RPBE run on titanium (space group P63/mmc) (remark: in r2SCAN the structure is unstable, or nearly so, even before it's strained) finished: lattice constant a = 2.966 Å, lattice constant c = 4.694 Å
DFT (LDA) run on wurtzite Al0.75Sc0.25N with La on 16.7% of the cation sites, (0001) film at -3% biaxial strain, one quasi-random Al28Sc12La8N48 cell (remark: not checked against measurements) finished: lattice constant a = 3.240 Å, lattice constant c = 5.303 Å
DFT (r2SCAN) run on MoSi2-type Ti2Pd (space group I4/mmm) finished: lattice constant a = 3.101 Å, lattice constant c = 9.939 Å [expt.: a = 3.09, c = 10.084 Å (C11b)]
DFT (LDA) run on rock salt Al0.83Sc0.17N with Lu on 8.33% of the cation sites, stress-free, one quasi-random Al36Sc8Lu4N48 cell (remark: not checked against measurements) finished: lattice constant a = 4.166 Å